According to r2SCAN, BaTe3O7 [P21/c] has a single-crystal elastic constant C46 of -4.3 GPa.
According to r2SCAN, LaPd2In2 [#139] has a width of the photon-energy range with hyperbolic dispersion of 0.00 eV and an average interband dielectric loss factor ε″ over the 800–2500 nm band of 33.
At the HSE06 level, RbMnSeCl6 [#1] shows a highest Mn on-site moment magnitude within atom-centered spheres of 3.69 μB.
At the r2SCAN level, Ca2Rh4IrB4 [Fmmm] shows a per-atom electron population of the occupied Rh(4d) states of 8.3, a centre of gravity of the occupied Rh 4d states with respect to the Fermi energy of -3.08 eV, a per-atom electron population of the occupied Ir(5d) states of 7.9, a centre of gravity of the occupied Ir 5d states with respect to the Fermi energy of -3.17 eV, a per-atom electron population of the occupied B(2p) states of 2.5 and a centre of gravity of the occupied B 2p states with respect to the Fermi energy of -3.86 eV.
At the r2SCAN level, ordered Hf2.5Zr2.5Sn3 [#38] shows a modulus of elasticity in shear of 58.0 GPa, a modulus of elasticity of 149 GPa, a Poisson's ratio of 0.29, a ρ of 9.59 g/cm³, an incompressibility K of 116 GPa and a universal elastic anisotropy index of 0.41.
According to r2SCAN, tin-119 Mössbauer spectra of SnMo6Se8 Chevrel phase has a δ(Sn) relative to CaSnO3 or SnO2 of 3.85 mm/s, a quadrupole splitting ΔE_Q of Sn of 0.67 mm/s, a tin electric field gradient (V_zz) of -8.10 ×10²¹ V/m² and an electric field gradient asymmetry η at the tin nucleus of 0.00.
According to r2SCAN, Nb2RhZn [Pmmm] has a shortest Nb–Nb bond length of 2.69 Å and a shortest Rh–Zn bond length of 2.74 Å.
According to r2SCAN, Sr3(PO4)2 [P21/c] has an electron effective mass m_n* (density of states) of 0.56 m₀, a conduction-band effective DOS at 300 K of 1e+19 per cm³, a spacing of the two lowest CBs of 1.21 eV, a m_h of 13 m₀, a valence band DOS mass of 17 m₀ and an effective DOS N_v (T = 300 K) of 1.8e+21 per cm³.